[r2SCAN+D3(BJ)-ATM+SOC] Cu3Zn2Al (space group Cmmm, orthorhombic): D(E) averaged from about 0.2 eV below to about 0.2 eV above EF = 0.190 states/eV per atom
[DFT (PBEsol)] BaLaAl2O6 (space group Fm-3m, cubic): V/N = 11 Å3/atom
[MACE-MPA-0 (machine-learned potential)] NbW3 (space group P4/mmm, tetragonal): bulk modulus K = 322 GPa
[r2SCAN meta-GGA] LiZrRhPb (space group F-43m, cubic) (remark: doubtful): hole conductivity effective mass (directional harmonic mean) = 0.579 mₑ
[r2SCAN+D3(BJ)-ATM+SOC] Cd2Hg2ZnS5 (space group R3m): electron effective mass = 0.09 mₑ
[PET-MAD-S 1.6 (machine-learned potential)] CuSnAs (space group P63mc, hexagonal): formation energy from the elements = 0.1 eV/atom
[r2SCAN meta-GGA] Lu2O2Te (space group P-3m1), +1% biaxial strain in the (10-10) plane, other dimensions held (remark: without LO-TO splitting): highest Γ-point phonon frequency = 471 cm^-1
[r2SCAN meta-GGA] Re2FeSn3 (space group Cmmm, orthorhombic): calculated energy gap = 0.0 eV
[DFT-LDA] In4As2NP (space group Cm): ω_max(Γ) of the simulation cell = 465.1 cm^-1, ΔE_mix vs. Cm In4N3P and Cm In4As3P = 84.62 meV per atom
[LAK] FrCdI3 (space group Pm-3m, cubic): formation energy from the elements = -1.3 eV/atom
[HSE06 hybrid DFT] Ge2AlGa3O8 (space group P1, triclinic): calculated energy gap = 4.7 eV
[RPA@r2SCAN] Ti3Te2Se (space group R32, rhombohedral): formation energy from the elements = -0.9 eV/atom